Simulation summary

Formula & Space group & System & Method & Remark & Result & measured \\
\hline
caesium tetrachloromercurate (Cs$_{2}$HgCl$_{4}$) & P2$_{1}$, monoclinic & - & PET-OMat-S (machine-learned potential) & - & ΔE$_{f}$ -1.60 eV per atom & - \\
ordered Zr0.5Ti0.5PCl & - & sheet & r2SCAN+D3(BJ) & doubtful & electron affinity 4.84 eV & - \\
CdTe & P3m1 & neutral Cd vacancy, 36-atom cell & PBEsol & - & average outward displacement of the defect's nearest neighbors -0.285 Å; displacement d$_{max}$ of the most displaced host atom 0.313 Å & - \\
Li2TaNbO6 & R3 & - & PBE & - & a-axis lattice constant 5.190 Å; lattice constant c 13.96 Å & - \\
W$_{7}$Mo & P$\bar{4}$m2, tetragonal & W-site Zr (ZrW) (site 2 of 3), 3.57% Zr-doped & LAK & - & density of states within about 0.4 eV of the Fermi energy 0.386 states/eV per atom & - \\
tin(II) oxide (SnO) & Pmn2$_{1}$, orthorhombic & ultrathin sheet, layer count 2 & PBE+D3(BJ) & - & electron affinity 3.14 eV & SnO (P4/nmm): electron affinity = 3.8 eV (printed film about 4 nm thick, UPS) \\
Au$_{3}$Cu & P4/mmm, tetragonal & - & PBEsol & - & ΔE$_{f}$ -0.04 eV per atom & Au3Cu (phase not stated): formation enthalpy = -16.1 kJ/mol (298 K) \\
SnGeO$_{4}$ & P2$_{1}$/c, monoclinic & (010) surface, slab thickness = 7.0 Å & PBEsol & - & electron affinity 6.26 eV & - \\
C15 ScIr$_{2}$ & - & Sc-site Lu (LuSc), 1 out of 8 & PET-OMAD-S (machine-learned potential) & - & substitution energy 0.20 eV & - \\
CoPd & R$\bar{3}$m, rhombohedral & (11$\bar{2}$0) surface, slab thickness = 8.0 Å & MEAM (force field) & - & γ$_{surf}$ 2.04 J/m^2 & - \\
Pb$_{2}$SSe & R$\bar{3}$m, rhombohedral & (10$\bar{1}$0) surface, slab thickness = 6.1 Å & PBEsol & - & mean nearest-neighbor separation 2.742 Å; separation of the film's two opposite outermost atomic planes 5.553 Å; min. internuclear distance 2.616 Å & - \\
MgPbHfTiO6 & R3m & - & mBJ & doubtful & effective mass of electrons 2.62 m0 & - \\
Pb$_{5}$Se$_{3}$Te$_{2}$ & C2/m, monoclinic & (100) surface, slab thickness = 6.4 Å & vdW-DF & doubtful: it includes the strain energy of another functional's geometry & γ$_{surf}$ 0.46 J/m^2 & - \\
Cd5ZnS3Se3 & P3m1 & Cl substituting for S (next to 4 Cd), 1 in 9 & r2SCAN & - & substitution energy 0.69 eV & - \\
Ag2CuAl2 & - & (001) film, about 9 Å thick ({110} on the underlying tetragonal axes), with Pt for the outermost Ag & PBE & - & mean nearest-neighbor separation 2.511 Å; vertical distance between the top and bottom atoms 7.197 Å; substituent–host nearest-neighbor distance in the film 2.388 Å & - \\
elemental silicon (Si) & - & neutral lattice vacancy (VSi), 32 atoms/cell & HSE03 & - & calculated widest gap in the density of states around E$_{F}$ 0.210 eV; calculated gap between the highest occupied and lowest unoccupied levels 0.000 eV & undoped Si (adamantine, Fd-3m): band gap = 1.12 eV (300 K) \\
La$_{2}$SO$_{6}$ & C2/c, monoclinic & (001) surface, slab thickness = 12.1 Å & LDA & doubtful: it includes the strain energy of another functional's geometry & γ$_{surf}$ 0.97 J/m^2 & - \\
SiGe & P6$_{3}$mc, hexagonal & - & SevenNet-0 (machine-learned potential) & - & ΔE$_{f}$ -0.01 eV per atom & - \\
TiPdSi2 & Pmn21 & (100) surface, 3.9 Å film & PBE & - & mean nearest-neighbor separation 2.487 Å; separation of the film's two opposite outermost atomic planes 2.373 Å; min. internuclear distance 2.471 Å & - \\
Ga$_{2}$PAs & P3m1, trigonal & Ga-site In (InGa) (site 1 of 6), 1 out of 18 & HSE06@PBE & - & calculated widest gap in the density of states around E$_{F}$ 1.321 eV; calculated gap between the highest occupied and lowest unoccupied levels 1.321 eV & undoped GaP0.5As0.5 (alloy, F-43m): band gap = 2.05 eV \\
TiTaSi$_{2}$ & Immm, orthorhombic & Ti-site Zr (ZrTi), 1 out of 8 & PBEsol & - & a-axis lattice constant 3.565 Å; lattice parameter b 4.493 Å; lattice constant c 7.495 Å; average distance from the dopant site to its 12 nearest neighbors 2.856 Å; relative change in volume per atom 1.376 % & - \\
δ-tungsten mononitride & - & (11$\bar{2}$0) surface, slab thickness = 10.0 Å & PBEsol & - & mean nearest-neighbor separation 2.137 Å; separation of the film's two opposite outermost atomic planes 8.404 Å; min. internuclear distance 2.092 Å & - \\
double perovskite barium zinc tungstate & - & neutral Zn vacancy (VZn), 40 atoms/cell & PBE & doubtful: the moment doesn't fit the electron count, so bands are partly filled on this k-mesh & total spin moment m$_{s}$ of the cell 1.877 μ_B; max. atomic spin moment m$_{s}$ 0.166 μ_B & - \\
Ti$_{3}$Ta$_{2}$Ru$_{5}$ & P2/m, monoclinic & - & r2SCAN & - & density of states within about 0.4 eV of the Fermi energy 0.868 states/eV per atom & - \\